DFT results

When CH₃CH₂OH* → CH₃CH₂O* + H* on Ru(0001) is calculated with optB88-vdW//rev-vdW-DF2 (remark: the same calculation in rev-vdW-DF2 missed its lab check), the forward activation barrier from the adsorbed reactant is 0.77 eV and the apparent activation energy relative to the gas-phase reactant is -0.11 eV. We ran r²SCAN on an O atom (bonded to 2 Ga and 1 Zn; 3.10 Å from the defect) at interstitial H (charge -1; as H on metal; nearest metals Zn at 1.7 Å, In at 2.0 Å, Zn at 2.4 Å, Ga at 3.2 Å and In at 3.2 Å) in amorphous In-Ga-Zn-O (In:Ga:Zn = 4:2:3) (remark: not checked against measurements; a learned potential made the glass; usually not the lowest form at this charge; without the cell's charged background, about 0.2 eV higher per unit of positive charge; with the core hole its sign may differ) and found that its O 1s XPS binding energy shift (initial-state approximation) referenced to the mean of all O sites in the defect-free film is -0.04 eV and its change in the atom's initial-state O 1s binding energy on introducing the defect is -0.22 eV. We ran r²SCAN on H_i in low-density a-InGaZnO₄ (ρ = 5.24 g/cm³) (charge +1, hydroxyl O bonded to In at 2.22, 2.25 and 2.30 Å, next O at 2.28 Å from H) (remark: a learned potential made the glass; this method's wavenumbers just missed their lab check) and found that its harmonic ν(O-H) is 3711 cm-1, its O–H bond length is 0.969 Å and its Bader charge of H is 0.59 e. When Ge on Ta's site in ferroelectric LiTaO3 (R3c) is calculated with r²SCAN, the minimum Ge–O interatomic distance in charge state +3 is 1.74 Å, the off-center displacement of Ge (charge state +3) is 0.65 Å, the minimum Ge–O interatomic distance in charge state -1 is 1.87 Å, the off-center displacement of Ge (charge state -1) is 0.02 Å, the minimum Ge–O interatomic distance in charge state -3 is 2.08 Å and the off-center displacement of Ge (charge state -3) is 0.08 Å. When a surface O atom (bonded to 2 H and Hf; accepting an H bond from O, donating an H bond to Se; 0.2 Å above the adsorbate-free surface's top heavy atom) beside reacted H2Se (split into HSe (on Hf) and H (on O)) on hydroxylated monoclinic HfO₂ (1̄11) facet with 2.3 terminal OH and 2.3 μ-OH groups per nm² (θ = 0.76 nm⁻²) is calculated with r2SCAN ΔSCF on r2SCAN+rVV10 geometries (remark: its lab check passed, but had no case like this; other products may be lower), the O 1s BE (vs. E_vac of the adsorbate-free surface, one-point calibration to experiment) is 538.64 eV, the O 1s relative binding energy (substrate line set to zero) is 3.43 eV, the O 1s core-level shift excluding final-state screening, relative to the same line of the substrate is 1.96 eV and the final-state contribution to the O 1s core-level shift relative to the substrate peak is 1.47 eV. When AlPd (P2₁3, #198) (off-stoichiometric, +0.2 at.% Pd) is calculated with r2SCAN + dilute-defect thermodynamics (remark: this method missed its lab check on diffusion in compounds), the sum of effective vacancy formation energy and migration energy for diffusion via Al vacancies at 300 °C is 2.03 eV, the sum of effective vacancy formation energy and migration energy for diffusion via Pd vacancies at 300 °C is 4.42 eV, the apparent diffusion activation energy at 300 °C, Al antisite–vacancy complex mechanism, formation plus migration is 7.61 eV, the apparent diffusion activation energy at 300 °C, Pd antisite–vacancy complex mechanism, formation plus migration is 1.88 eV, the effective Ea of diffusion by the divacancy mechanism at 300 °C, sum of formation and migration energies is 4.01 eV and the Arrhenius activation energy of diffusion by Al interstitials at 300 °C, including defect formation and migration is 4.66 eV. We ran transition-state theory on r2SCAN+rVV10 on one NO molecule in SiO₂ (amorphous) (at the bottleneck of one simulation cell, within a ring of 7 Si and 7 O, centered 2.07 Å from the nearest atom of the unperturbed glass, shortest contact N···O 2.58 Å) (remark: not checked against measurements; a learned potential made the glass; the search can miss sites where the gas takes an electron or reacts; uncertain by an order of magnitude or more; a real film may be far more permeable) and found that its log10 P at 25 °C for that cell (dilute-gas permeability P in mol/(m·s·Pa)) is -24.8, its log10 P at 200 °C for that cell (dilute-gas permeability P in mol/(m·s·Pa)) is -21.3, its log10 P at 400 °C for that cell (dilute-gas permeability P in mol/(m·s·Pa)) is -19.5 and its log10 P at 900 °C for that cell (dilute-gas permeability P in mol/(m·s·Pa)) is -17.5. When a bilayer of α-In2Se3-type Ga2Se3 (fourfold side down) on α-In2Se3-type Ga2Se3 (fourfold side up) in AcBbA AbBcA stacking (sites lettered from the bottom, anions in capitals) is calculated with HSE06-D3(BJ) on r2SCAN+rVV10 geometries (remark: not checked against measurements; sensitive to the layer spacing, which this method didn't relax), the E_rel w.r.t. AcBbA BcCaB stacking is 114.28 meV per unit cell. When three-coordinated Si defect (2 × Si, 1 × O neighbors) near the interface of Si(001) with a SiO₂/ZrO₂ stack, SiO₂ next to the Si (0.5 Å deep in Si, interface 4, bottom Si(001)/SiO₂ interface) is calculated with HSE06 (remark: one site in one model; this method failed its lab check), the 0/-1 trap level above the silicon valence band edge is 1.10 eV, the (0/-1) charge transition level below the CBM of Si is 0.03 eV, the ε(0/-1) − E_VBM, a-ZrO₂ is 4.39 eV, the E_CBM(a-ZrO₂) − ε(0/-1) is 0.67 eV, the ε(0/-1) − E_VBM, a-SiO₂ is 4.86 eV and the E_CBM(a-SiO₂) − ε(0/-1) is 2.61 eV. When the reaction Ru(tmm)(CO)3 → Ru(tmm)(CO)2* + CO* (Ru(tmm)(CO)3 = tricarbonyl(trimethylenemethane)ruthenium) at a full inhibitor layer of aniline (bound by aniline → C6H6N* + ½ H2; 2.6 per nm²), less one molecule per cell, on bare Mo(110) slab (1.54 nm² of surface per supercell) is calculated with optB88-vdW//r2SCAN+rVV10 (remark: not checked against measurements; from a constrained structure, not a true saddle), the transition-state energy relative to the separated reactants is -3.00 eV, the activation barrier relative to the adsorbed state is 1.55 eV and the transition-state energy difference between the inhibited and uninhibited surfaces (inhibited − uninhibited, each at its best site) is 1.50 eV. When the reactant complex of the gas-phase ligand exchange MoF6 + AlI3 → MoF5I + AlFI2 (singlet) is calculated with ωB97X-D3(BJ), the entropy minus the summed entropies of the isolated reactants, all at 1 bar and 298 K is -146.5 J/(mol K) and the Hirshfeld charge of the first reactant fragment is 0.25 e. We ran RPBE//rev-vdW-DF2 on Al(CH₃)₂Cl₂ on the γ-TiAl(110) surface terminated by Al (remark: the same calculation in rev-vdW-DF2 missed its lab check; some starts fell apart, so it may be short-lived) and found that its formation energy relative to Al(s), CH₄(g), HCl(g) and H₂(g) is -1.49 eV. We ran r²SCAN on a substitutional In dopant neighboring a single vacancy (InSi–VSi) in Si (at the lowest point of the migration energy curve) (remark: this method missed its lab check) and found that its lowest eigenvalue of the elastic dipole tensor in charge state 0 (positive for lattice expansion) is -16.5 eV, its second-largest principal component of the elastic dipole tensor for charge state 0 (positive if the defect expands the lattice) is -5.0 eV and its highest principal component of the elastic dipole tensor, P_max (charge state 0, positive for expansion of the host) is 0.7 eV. When Sc in place of Li at the 180° domain wall on (11-20) in R3c LiNbO3 (the Y wall, charge +2, defect at (0.25, 0.25, 0.25) of the non-polar parent's rhombohedral cell, one defect per 82 Å² of wall) is calculated with r2SCAN on r2SCAN+rVV10 geometries (remark: not checked against measurements; uncorrected for its images' field, which can attract the wall), the Eb (wall step through the defect, easier direction) is 0.627 eV, the barrier to the wall stepping through the defect in the less favourable direction is 0.674 eV, the largest overall uphill energy for the domain wall to get past the defect, easier of the two directions is 0.739 eV and the overall migration barrier of the domain wall past the defect in the harder direction is 0.746 eV. We ran HSE06 on an In atom (bonded to 5 O at 2.02 to 2.25 Å; 2.6 Å from the defect's centre; 1.0 Å into the amorphous InGaZnO4 from the interface) at an O vacancy with added H (charge +2; spin moment 1 μB; 1.4 Å into the amorphous InGaZnO4 from the interface) in a stack of amorphous SiO2 on amorphous InGaZnO4 (remark: one small model of the interface; includes a wider rearrangement of the stack; atoms move off their sites; the passivant doesn't stay bonded at the defect) and found that its In IAO charge (ground state) is 1.27 e. When Cl-doped Σ5 (001) twist grain boundary in fcc Cu (replacing Cu at the most compressed boundary site, coverage of one solute atom per 0.64 nm²) is calculated with r²SCAN (remark: this method missed its lab check), the energy change on moving the solute from a substitutional site in bulk Cu to the segregation site is -0.01 eV.